Calculated properties

GaAl3N4 in Cm | r2SCAN meta-GGA | net magnetization 0.00 Bohr magnetons per atom
LiMo3O2N2 in P21/m | r2SCAN meta-GGA | net magnetization 0.00 Bohr magnetons per atom
zinc dichloride in P-3m1 | HSE06+D3 | net magnetization 0.00 Bohr magnetons per atom
HfTi2Si6 in Cmcm | r2SCAN meta-GGA | net magnetization 0.00 Bohr magnetons per atom
Ba2PtH4 in I4/mmm | r2SCAN+rVV10 | net magnetization 0.00 Bohr magnetons per atom
SnSbO4 in Cmmm | r2SCAN+rVV10 | net magnetization 0.00 Bohr magnetons per atom
Ti2CBi2 in R-3m | vdW-DF-cx | net magnetization 0.00 Bohr magnetons per atom
TlMg5RhSn11O30 in Cm | HSE06 hybrid DFT | net magnetization 0.00 Bohr magnetons per atom
Al12Hf35N25 in C2/m | r2SCAN meta-GGA | net magnetization 0.00 Bohr magnetons per atom
KCuC2 in P4/mmm | r2SCAN meta-GGA | net magnetization 0.00 Bohr magnetons per atom
KLaVO4 in P4/nmm | r2SCAN meta-GGA | net magnetization 0.00 Bohr magnetons per atom
TiNb2MoO10 in P2/m | rev-vdW-DF2 | net magnetization 0.00 Bohr magnetons per atom